DFT results

K2InBiI6 (R3)
functional: DFT (r2SCAN)
heat of formation: -1.13 eV/atom

Lu2ScAlO6 (C2/m), +1.5% uniaxial strain parallel to [010]
functional: DD-r2SCANH
calculated bandgap energy: 6.62 eV

MnNiZn2 (I4/mmm), at 3 GPa
functional: DFT-LDA
calculated bandgap energy: 0.00 eV

Cu2ZnSnS4 (I-4), +2.4% biaxial strain in the (110) plane
functional: TPSSh
calculated smallest direct gap: 0.983 eV